DFT (PBEsol) run on ZnCdSb2P2 (space group Pm, no. 6), superlattice period 1 + 1 finished: density of states within about 0.4 eV of the Fermi energy = 0.340 states/eV per atom
r2SCAN meta-GGA run on Nb5RuSiGe (space group P-4m2, no. 115), superlattice period 2 + 2 finished: density of states within about 0.4 eV of the Fermi energy = 0.466 states/eV per atom
MS0 run on Mg4ZnSiAl4 (space group Pmmm, no. 47), superlattice period 1 + 1 (remark: doubtful) finished: density of states within about 0.4 eV of the Fermi energy = 0.357 states/eV per atom
r2SCAN meta-GGA run on NbCoGe (space group Pnma, no. 62) finished: density of states within about 0.4 eV of the Fermi energy = 0.540 states/eV per atom
r2SCAN meta-GGA run on Ba2Co3Rh3Pb4 (space group P6/mmm, no. 191), superlattice period 1 + 1 (remark: doubtful) finished: density of states within about 0.4 eV of the Fermi energy = 0.589 states/eV per atom, spin polarization around the Fermi energy = -29.16 %, max. atomic spin moment ms = 1.336 Bohr magnetons
DFT (PBEsol) run on HfPtCo2Ni2 (space group P-4m2, no. 115), superlattice period 4 + 4 finished: density of states within about 0.4 eV of the Fermi energy = 1.218 states/eV per atom, spin polarization around the Fermi energy = -41.54 %, max. atomic spin moment ms = 1.411 Bohr magnetons
HSE06 hybrid DFT run on BaLaLuO2 (space group P4/mmm, no. 123), superlattice period 1 + 1 finished: density of states within about 0.4 eV of the Fermi energy = 0.485 states/eV per atom
DFT (PBEsol) run on ZrTiGe4 (space group P2/c), 2 + 2 superlattice finished: density of states within about 0.4 eV of the Fermi energy = 0.361 states/eV per atom